DFT results

ordered CdS0.5Se0.5 (space group P3m1, #156)
functional: SCAN
calculated widest gap near the Fermi level: 1.054 eV
calculated gap between filled and empty levels: 1.054 eV

molybdenum phosphide (MoP) (space group P63/mmc, #194), (11-20) surface plane, 4.8 Å thick film
functional: r2SCAN
work function: 4.5 eV

Ag2SrTe4Zr (space group Cmm2, #35), Ca dopant on an Ag site, 1/8 substitution
functional: PBE
substitution energy: -2.2 eV

HfS4Sn (space group P2/m, #10), two-dimensional crystal, 1-layer
functional: r2SCAN+D3(BJ)
calculated smallest direct gap: 1.431 eV

cobalt aluminide (CoAl) (space group P4/mmm, #123), with -0.5% equibiaxial strain applied parallel to (001)
functional: PBE
remark: doubtful
density of states within about 0.4 eV of the Fermi level: 0.444 states/eV per atom

N5Sc4Y (space group Immm, #71), neutral vacancy on the N sublattice (site 3 of 3), supercell size: 30 atoms, reference: pure elements
functional: PBE
formation energy: 3.2 eV

AsNRu (100) (space group Pmn21, #31), 8.5 Å thick film
functional: r2SCAN
work function: 4.4 eV

BiSb2ScTe6 (space group Cm, #8), two-dimensional crystal, 2-layer stack
functional: rVV10
calculated band gap: 0.5 eV

Ge2P2Te (space group P-3m1, #164), two-dimensional crystal, 1-layer
functional: PBE+D3(BJ)
formation energy: 0.2 eV per atom

AlBi2O6Ru (space group R-3, #148)
functional: SevenNet-l3i5 (machine-learned potential)
shear modulus (Hill average): 50.74 GPa
Young's modulus (Hill average): 133.0 GPa
highest zone-centre vibration of the computed cell: 669.2 cm⁻¹
energy of mixing from BiRuO3 and BiAlO3 in the R3c structure: 33.77 meV/atom
Poisson's ratio (Hill average): 0.311
longitudinal speed of sound in a polycrystal: 4.538 km/s

ordered In0.5Ga0.5P (11-20) (space group P3m1, #156), 4.0 Å thick film
functional: PBEsol
electron affinity: 3.8 eV

ordered Al0.5In0.5ScO3 (space group R3, #146)
functional: PW91
electron effective mass: 0.46 electron masses